Simulation summary

Crystal & Case & Functional & Remark & min. W-Mo interatomic distance, d_min [angstrom] & Bader charge of the W solute [e] & Normal expansion relative to the clean grain boundary [angstrom] \\
\hline
tungsten at the Σ11 [11̄0](332) symmetrical tilt grain boundary in body-centered cubic molybdenum & substituting for Mo, 1.07 solute atoms per nm² & r²SCAN & the solute's site lies off the boundary plane & 2.72 & -0.17 & 0.00 \\